[Hf(C3H2O4)(OH)(H2O)5]+ in aqueous media, square antiprismatic, singlet, ligand bound by 2 carboxyl O; ligand, in any protonation state: malonate
functional: ωB97M-V/SMD//B3LYP-D4 with no outer waters
q_IAO(Hf): 1.76 e
IAO charge of malonate: -1.32 e
average net charge per water ligand from IAO population analysis: 0.21 e
IAO partial charge of the OH ligand: -0.47 e
intrinsic atomic orbital (IAO) charge of the most positive hydrogen: 0.444 e